Sc8Zr2ZnHg (I4/mmm), -1% uniaxial strain along [110] / DFT-HSE06 / volume 23 Å³ per atom
In2Al5Sb7 (I-4m2) / PET-OMat-S+D3(BJ) (machine-learned potential) / bulk modulus 50 GPa
Ni2Ru3 (R-3m) / DFT-r2SCAN / density 11.17 g/cm³ / mean distance to the nearest neighbour 2.575 Å / lattice constant a 2.626 Å / lattice constant c 31.41 Å / mean distance from the Ru site to its 12 nearest neighbours 2.608 Å
Hf4AlPb (I422) / DFT-PBEsol / volume 21 Å³ per atom
ordered Ga0.5Al0.5Te (Pnma) / DFT-r2SCAN (remark: without LO-TO splitting) / highest zone-center phonon 355 cm⁻¹
Mo2Ge (P-3m1) / DFT-r2SCAN / density 9.562 g/cm³ / mean distance to the nearest neighbour 2.687 Å / lattice constant a 4.392 Å / lattice constant c 2.750 Å / mean distance from the Ge site to its 14 nearest neighbours 2.886 Å
Na2CdSnSe2S2 (C2) / r2SCAN+D3(BJ) / mean electronic relative permittivity 4.495 / long-wavelength refractive index (mean over directions) 2.120
SrIn2SnO6 (R-3) / MACE-MPA-0+D3(BJ) (machine-learned potential) / shear modulus (Hill average) 45.76 GPa / Young's modulus (Hill average) 117.5 GPa / elastic constant C11 212.1 GPa / elastic constant C12 84.43 GPa / elastic constant C13 39.18 GPa / elastic constant C33 117.1 GPa
ZrAu6Al (P4/mmm) / MACE-MPA-0 (machine-learned potential) / bulk modulus 128 GPa
monoclinic zirconium molybdate (C2/c), +1% uniaxial strain along [100] / DFT-r2SCAN / static dielectric constant 14
Y3Ag4InSe8 (C2/m) / DFT-r2SCAN / calculated smallest direct gap 0.880 eV
La2Ru3Pt (R-3m) / PBEsol+U+SOC / density of states within about 0.2 eV of the Fermi level 0.758 states/eV per atom
LaYMo2B2N2 (P4mm) / DFT-PBEsol / formation energy -0.9 eV per atom
In2AlGaTe4 (Cm) / DFT-HSE06 / formation energy -0.4 eV per atom
Ti3NbN4 (Pm-3m) / GAM / volume 10 Å³ per atom
Zn2SnSe4 (I-42m) / GW (G₀W₀@HSE06) / calculated band gap 2.5 eV